PBEsol+D3(BJ) predicts that ordered In<sub>0.2</sub>Al<sub>0.8</sub>P (Cm) has a hole effective mass (harmonic mean over directions) of 0.371 m0.
DD-RSH-CAM+SOC gives CdMg<sub>2</sub>Se<sub>2</sub>Te (Cmc2<sub>1</sub>) (uniaxial [100] strain of -3%) a computed lowest direct bandgap of 3.097 eV.
rVV10 predicts that VCaBr<sub>5</sub>Cl (P1) has a bulk modulus B<sub>0</sub> of 14 GPa.
r2SCAN meta-GGA gives Mn<sub>5</sub>Si (Cmmm) (remark: doubtful) a net magnetic moment μ of 0.4 μ_B/atom.
HSE06 hybrid DFT predicts that SnCuLu (P6<sub>3</sub>/mmc) has an E<sub>f</sub> of -0.6 eV per atom.
DFT (PBEsol) gives ZrNbO4F (P2221) an average volume per atom of 13 Å^3/atom.
TM gives Au<sub>3</sub>BaSi (I4mm) an E<sub>f</sub> of -0.5 eV per atom.
HSE06 hybrid DFT gives YScPt (P4/nmm) an E<sub>f</sub> of -1.0 eV per atom.
DFT (PBEsol) predicts that beta-magnesium pyrovanadate (remark: without LO-TO splitting) has a highest phonon wavenumber at q = 0 (without LO–TO splitting) of 1022 cm^-1.
PET-OMat-S (machine-learned potential) predicts that monoclinic Sn4AsBr5 (C2/m) has a bulk modulus B<sub>0</sub> of 11 GPa.
DD-r2SCANH predicts that ordered Ba<sub>0.5</sub>Sr<sub>0.5</sub>Te (P4/mmm) has a computed bandgap of 2.9 eV.
DFT (PBEsol) gives Pb2VO4 (I4/mmm) (on the lattice of Ba2VO4) (remark: without LO-TO splitting) a highest phonon wavenumber at q = 0 (without LO–TO splitting) of 444 cm^-1.
HISS predicts that ordered Be<sub>2</sub>Zr<sub>0.5</sub>Ti<sub>0.5</sub> (Immm) (biaxial ε<sub>∥</sub> = -0.5%, (001) plane) has a computed bandgap of 0.0 eV.
r2SCAN meta-GGA predicts that RuPd2NiGe2 (P-4m2) (+1.5% uniaxial strain along [001]) has an a-axis length of 3.653 angstrom, a c-axis lattice parameter of 6.486 angstrom, a D<sub>calc</sub> of 9.936 g/cm^3, a mean nearest-neighbour distance of 2.440 angstrom, a min. Ru–1NN distance of 2.429 angstrom and a first-shell Ru bond distance (max.) of 2.583 angstrom.
r2SCAN+D3(BJ)+SOC predicts that CrB-type YGe (shear strain of +2.4% between the [010] and [100] directions) has a D(E) averaged from about 0.2 eV below to about 0.2 eV above E<sub>F</sub> of 0.451 states/eV per atom, an avg. Fermi velocity v<sub>F</sub> of 5.001 10⁵ m/s, a strain energy per atom of 2.316 meV per atom and a τ of 1.371 GPa.
optB86b-vdW predicts that ZnCd2Al2Se6 (P1) has a computed lowest direct bandgap of 1.493 eV.
HISS predicts that Pd<sub>2</sub>HfSr (P4/mmm) has an average volume per atom of 22 Å^3/atom.
PET-OMAD-S (machine-learned potential) predicts that WGeSi (Fdd2) has an E<sub>f</sub> of -0.1 eV per atom.
GFN1-xTB (tight binding) predicts that AlGa<sub>2</sub>BAs<sub>4</sub> (I-42m) has a bulk modulus B<sub>0</sub> of 75 GPa.
HSE06 hybrid DFT gives Au<sub>2</sub>MgSrSi<sub>2</sub> (P-3m1) a D(E) averaged from about 0.2 eV below to about 0.2 eV above E<sub>F</sub> of 0.300 states/eV per atom, a Voigt–Reuss–Hill shear modulus of 42.90 GPa, a Hill-averaged Young's modulus of 108.9 GPa, a C11 of 181.5 GPa, a C12 of 64.75 GPa and a C13 of 42.23 GPa.
DFT (PBEsol) predicts that AuGaTe2 (I-42d) (remark: without LO-TO splitting) has a highest phonon wavenumber at q = 0 (without LO–TO splitting) of 202 cm^-1.
r2SCAN-L predicts that InAgAuPd (I-4m2) has an E<sub>f</sub> of -0.3 eV per atom.
r2SCAN meta-GGA gives InAuZr (F-43m) (biaxial ε<sub>∥</sub> = -1.5%, (111) plane) a strain energy per atom of 7.351 meV per atom and an avg. in-plane stress (+ = tension) of -3.546 GPa.
DFT (PBEsol) predicts that AlGe<sub>3</sub>C<sub>3</sub>N (Pm) has a bulk modulus B<sub>0</sub> of 186 GPa.